Q: What does r2SCAN give for the Au-Cd-Sn compound AuCdSn in P3̄m1?
A: The density is 9.32 g/cm3, the cohesive energy (E_coh) is 2.71 eV/atom and the density of states at the Fermi level is 0.377 per eV per atom.

Task: estimate the r2SCAN result for La₂TeI₂ in R3̄m.
Answer: density 5.42 g/cm3, formation energy with respect to competing phases -11 meV atom⁻¹, cohesive energy (E_coh) 4.27 eV/atom and density of states at the Fermi level 0.50 per eV per atom

Task: estimate the r²SCAN+U result for cesium manganese vanadium oxide (CsMnVO₄) in R3̄m.
Answer: density 3.52 g/cm3

Task: estimate the r2SCAN result for sodium cerium mercury oxide (Na₂CeHgO₄) in P2/c (NSP calculation).
Answer: density 6.37 g/cm3 and cohesive energy (E_coh) 4.32 eV/atom

Task: estimate the r²SCAN+U result for layered lithium iron dioxide.
Answer: density 4.62 g/cm3 and formation energy with respect to competing phases 567 meV atom⁻¹
Experiment gives LiFeO2 (cubic, Fm-3m) a density of 4.368 g/cm³ (single crystal).

Q: What does r²SCAN+rVV10 give for LaOSe in P2₁/c?
A: The density is 5.97 g/cm3, the formation energy with respect to competing phases is 92 meV atom⁻¹ and the cohesive energy (E_coh) is 6.07 eV/atom.

Task: estimate the r²SCAN+U+rVV10 result for cesium lead chromium chloride (Cs₂PbCrCl₆) in P4/mnc.
Answer: density 4.06 g/cm3 and formation energy with respect to competing phases 20 meV atom⁻¹

Q: What does r²SCAN+U give for LiCaCrF6 in P-31c?
A: The density is 3.23 g/cm3 and the formation energy with respect to competing phases is -21 meV atom⁻¹.

Q: What does r²SCAN+U give for Cd₂VO₃(PO₄) in P2₁?
A: The density is 4.59 g/cm3 and the formation energy with respect to competing phases is 49 meV atom⁻¹.

Task: estimate the PBEsol result for thallium thorium telluride (TlTh₂Te₆) in Immm.
Answer: density 7.69 g/cm3 and density of states at the Fermi level 0.10 per eV per atom

Q: What does r²SCAN+rVV10 give for RbSbF6 in R-3?
A: The density is 4.35 g/cm3, the formation energy with respect to competing phases is -271 meV atom⁻¹ and the cohesive energy (E_coh) is 3.95 eV/atom.

Q: What does r²SCAN+rVV10 give for Cs₅I₄Cl in P4/mmm?
A: The density is 4.55 g/cm3, the formation energy with respect to competing phases is 15 meV atom⁻¹ and the cohesive energy (E_coh) is 3.00 eV/atom.

Q: What does r²SCAN+U give for diiron trioxide in C2/c?
A: The density is 5.04 g/cm3.
As measured, Fe2O3 (rhombohedral, R-3c) has a density of 5.2749 g/cm³ (300 K).

Task: estimate the r2SCAN result for potassium ruthenium oxide (KRuO₃) in R3̄c.
Answer: density 4.30 g/cm3, formation energy with respect to competing phases 13 meV atom⁻¹ and cohesive energy (E_coh) 4.53 eV/atom

Q: What does r2SCAN give for scandium niobium antimonide (ScNbSb) in I4/mmm?
A: The density is 6.78 g/cm3, the formation energy with respect to competing phases is 34 meV atom⁻¹, the cohesive energy (E_coh) is 5.05 eV/atom and the density of states at the Fermi level is 0.59 per eV per atom.

Q: What does PBE give for thorium silicide (Th₃Si₅) in P6̄2m?
A: The density is 8.03 g/cm3, the formation energy with respect to competing phases is -5 meV atom⁻¹, the cohesive energy (E_coh) is 5.85 eV/atom and the density of states at the Fermi level is 0.59 per eV per atom.
In the lab, Th3Si5 (hexagonal, P6/mmm) shows a density of 7.91 g/cm³ (theoretical (X-ray) density).